CB4Cl6O (R3m), at 1.5 GPa
functional: optB88-vdW
calculated minimum direct band gap: 4.070 eV